Simulation summary

MACE-MPA-0 (machine-learned potential) gives monoclinic ordered GaP0.8Sb0.2 (Cm) an E_form of -0.4 eV per atom.

HISS predicts that orthorhombic Pd3Pt3Cu2 (Immm) has an average volume per atom of 14 A^3/atom.

TASK predicts that Fr2Ag3Cl5 (C2/m) (remark: doubtful) has an orientationally averaged effective hole mass (harmonic average) of 4.743 m_e.

r2SCAN+D3(BJ) predicts that triclinic PdSe2Br6 (P-1) has a unit-cell parameter a of 4.595 Å, a unit-cell edge length b of 7.121 Å, a unit-cell edge length c of 8.902 Å, a density of 4.470 g/cc, a mean nearest-neighbor separation of 2.375 Å and a shortest center-to-vertex distance in the Pd coordination polyhedron of 2.412 Å.

HSE06 gives AuCrSe2 (R3m) an average volume per atom of 21 A^3/atom.

r2SCAN+D3(BJ) predicts that trigonal ordered In0.25Ga0.75P (P3m1) (-3.6% biaxial strain in the (10-10) plane) has a lowest zone-center optical phonon frequency (negative if imaginary) of 45.72 1/cm.

PBEsol+D3(BJ) gives trigonal AlAsGeSe (P3m1) an E_form of -0.3 eV per atom.

optPBE-vdW gives orthorhombic CsCuSe (Cmcm) an average volume per atom of 37 A^3/atom.